Calculated properties

La3Ru2NiSn3 [P-62m] by MACE-MPA-0 (machine-learned potential) (remark: doubtful: the cell is unstable against strain in DFT) → B0 80 GPa
CaCu2Sn2 [P4/nmm] by LDA (remark: doubtful: it includes the strain energy of another functional's geometry) → ΔHf -0.33 eV per atom
Ba2SnGeO6 [P4/mmm] by r2SCAN → calculated minimum direct band gap 1.070 eV
InAlTe2 [I4/mcm] by r2SCAN → atomic volume 31.3 Å^3/atom
LaTaSbO6 [P312], at the lattice parameters of LaRuSbO6 by LDA → electronic density of states near the Fermi level (within about 0.2 eV) 0.462 states/eV per atom
Ti4CrN4 [I4/m] by r2SCAN → atomic volume 10.2 Å^3/atom
CoAu2Ni3Si6 [P4mm] by PBEsol → electronic density of states near the Fermi level (within about 0.4 eV) 0.360 states/eV per atom
PbCdSnTe3 [Imm2] by r2SCAN → ΔHf -0.38 eV per atom
Sc5Si4 [C2/m] by r2SCAN → theoretical density 3.314 g/cm3, average nearest-neighbor distance ⟨dNN⟩ 2.608 Å, unit-cell edge length a 9.900 Å, length of lattice vector b 4.057 Å, c 9.093 Å, lattice parameter β (conventional cell) 112.3 °
Si5C2Sn3 [Cm] by SevenNet-0 (machine-learned potential) → B0 68 GPa
Ta2MoPd9 [P4/mmm], ε_biax = +3.6% in the (001) plane, all other strains zero by MVS → electronic density of states near the Fermi level (within about 0.4 eV) 0.680 states/eV per atom, spin polarization ratio near the Fermi energy 37.59 %, max. atomic spin moment ms 2.907 μB
Sc2CF2 [R-3m], +0.75% shear deformation between [11-20] and [0001] by GLLB-SC (remark: doubtful: the result may have an error that comes from the set-up or the analysis) → me* 0.74 m_e
HfPdNi2Si4 [Pm], -2.4% strain applied along the [001] axis by PBEsol → atomic volume 13.5 Å^3/atom
Ag3TlZrS4 [P-43m] by LAK → hole conductivity effective mass (directional harmonic mean) 0.861 m_e
RuAsSe [P21], +2% equibiaxial strain in (001) by HSE06 → longest Se–neighbour distance in the first coordination sphere 2.599 Å, εzz (z normal to the (001) plane) -0.931 %
SiC [P3m1], -2% equibiaxial strain in (11-20) by GW (G0W0 from r2SCAN) → calculated band gap 2.55 eV; vs observed: unstrained SiC (hexagonal, P63mc): band gap = 2.99 eV (indirect)
Zn3SeTe2 [C222], -1.5% equibiaxial strain in (001) by HSE06 → calculated band gap 1.26 eV
Ga2Al2P3Sb [R3m] by PET-MAD-S 1.6 (machine-learned potential) → atomic volume 22.4 Å^3/atom
BaGa2Al2O7 [R32] by HSE06 → theoretical density 3.368 g/cm3, average nearest-neighbor distance ⟨dNN⟩ 1.796 Å, unit-cell edge length a 5.509 Å, c 24.92 Å, mean distance d_avg of the 3 nearest atoms from the Al site 1.690 Å
Hf6NiAs2 [P-62m] by HSE06 → calculated band gap 0.00 eV
Ga4TeSe3 [P63mc], +0.5% strain applied along the [1-100] axis by PET-OMAD-S+D3(BJ) (machine-learned potential) → atomic volume 24.2 Å^3/atom
VIr7 [P-6m2] by PBEsol (remark: without LO-TO splitting) → maximum zone-center phonon frequency (no LO-TO splitting) 232 cm-1
CsAuTe [Cmcm] by r2SCAN → me* 0.46 m_e
CaCu2O3 [Pmmn] by MACE-MPA-0 (machine-learned potential) → atomic volume 12.8 Å^3/atom